Calculations on H on O's site in bixbyite In2O3 in Ia-3 (charge +1) with GGA-PBEsol (remark: rough, as an atom is too loosely held to be harmonic) yield a bond-stretching force constant k between H and its nearest In neighbor of 0.9 eV/Å², a bond-stretching force constant between hydrogen and its 2nd closest indium atom of 0.0 eV/Å², a H–In stretching force constant for the 3rd nearest In atom of -0.4 eV/Å² and a bond-stretching force constant k between H and its 4th closest In atom of -0.8 eV/Å². Calculations on H on the As site in zinc-blende indium arsenide (charge state +2, H relaxed off-center, resembling an interstitial–vacancy pair) with r²SCAN (remark: the host's gap nearly or wholly closes in this functional) yield a H–In stretching force constant for the 2 nearest In atoms among the neighbors of H and of its initial site of 0.4 eV/Å² and a longitudinal spring constant between hydrogen and its 3rd through 4th nearest indium atoms among the neighbors of its relaxed and initial positions of -0.1 eV/Å².